Calculations on Va_{S} in molybdenite (molybdenum disulfide) [P63/mmc, hexagonal] (spin magnetic moments of 0 and 1 μB in charge states 0 and -1, respectively) with DFT-r2SCAN (remark: may be a broken-symmetry spin state; this method missed its lab check) yield a transition level above valence band (0/-1) of 0.63 eV and a transition level below conduction band (0/-1) of 0.36 eV.
Calculations on the etch step (*O)3Si(OCH3) + H2O(g) → (*O)2Si(OCH3)(OH) + *OH (H2O breaking the Si-O back bond) on α-cristobalite SiO2(101) at 4.9 OCH3/nm² (1.63 nm² supercell) with r²SCAN+rVV10 (remark: this method missed its lab check on barriers) yield an activation barrier (from the adsorbed state) of 1.73 eV, a transition-state energy (relative to the separated reactants) of 1.24 eV and a reverse barrier of 1.07 eV.
Calculations on a primary knock-on oxygen atom in HfO2 (hafnium oxide) (baddeleyite-type monoclinic phase with a < b < c and β = 99°, 192-atom cell, T = 0 K, one run, primary knock-on atom bonded to 3 Hf, launched with 24.8 eV at ~3° off [001] and 69° from head-on with a bonded neighbour, aimed to miss the O atom 2.6 Å ahead by 1.0 Å) with r²SCAN molecular dynamics (remark: may be off, as a trajectory didn't conserve energy well) yield a potential energy over the perfect crystal's (at 28 fs) of 12.59 eV, a potential energy over the perfect crystal's (at 42.11 fs) of 16.34 eV, a potential energy over the perfect crystal's (at 63.14 fs) of 17.64 eV, a potential energy over the perfect crystal's (at 95 fs) of 18.45 eV, a potential energy over the perfect crystal's (at 141.18 fs) of 14.12 eV and a potential energy over the perfect crystal's (at 210.24 fs) of 13.83 eV.
Calculations on orthorhombic Pca2_1 ZrO2:Mg (3.12% of cation sites) with compensating vacancies on 1.56% and additional uncompensated vacancies on 3.12% of the O sites (zero stress, single Zr31MgO61 SQS, homogeneous polarization switching via the tetragonal phase) with HSE06 on r²SCAN+rVV10 geometries yield a theoretical band gap (at the transition state) of 2.24 eV.
With r²SCAN+rVV10, we obtain for a surface Ga atom (bonded to 3 O, and to O of the adsorbate; 0.4 Å below the adsorbate-free surface's top heavy atom) beside intact adsorbed HCOOH on bare (010) face of beta-Ga2O3 (at a coverage of 0.73/nm²) (remark: the surface is metastable, as it has a lower form; at best metastable, as a reacted form is lower; a bond of the surface opens) a shortest bond length Ga-O of 1.77 Å, a longest bond length Ga-O of 1.94 Å and a bond length Ga-O (to the adsorbate) of 1.86 Å.
Calculations on an O atom (bonded to 3 In and 1 Zn; 3.81 Å from the defect) at interstitial H (charge -1; as H on metal; nearest metals In at 1.8 Å, Zn at 2.6 Å, In at 3.1 Å, Zn at 3.1 Å and Zn at 3.1 Å) in indium zinc oxide (amorphous, 1 In per 1 Zn) with LAK on r²SCAN geometries (remark: such values missed their lab check; a learned potential made the glass; usually not the lowest form at this charge) yield a quadrupole coupling C_Q of ¹⁷O of 2.58 MHz.
With r²SCAN+rVV10, we obtain for a polar Pca2_1 Hf0.5Zr0.5O2(001) slab between the (110) faces of two tungsten electrodes shorted together (8 cation planes thick, ordered alloy, bcc W strained to fit the film, abrupt single-domain model, polarization counted from cubic fluorite, with Nb in place of the metal of the electrode's first plane at its top interface, polarized toward the top interface, at the interface that the polarization points toward) (remark: not checked against measurements; the film reconstructed here) an areal density of contacts from the film's Hf to the electrode's Nb of 13.9 per nm², a shortest length of contacts from the film's Hf to the electrode's Nb of 2.92 Å and a mean length of contacts from the film's Hf to the electrode's Nb of 3.32 Å.
Calculations on SiMe3Cl adsorbed on GaN(0001), with H on three in four of the top Ga atoms (coverage 0.95 per nm², reacted: split into SiC3H9 (on H) and Cl (on Ga), 1 Si-Cl bond opened) with rev-vdW-DF2//r²SCAN+rVV10 (remark: not checked against measurements; the slab has an unscreened polarization field; other products may be lower) yield a reactive adsorption energy from the gas (negative if exothermic) of -1.06 eV.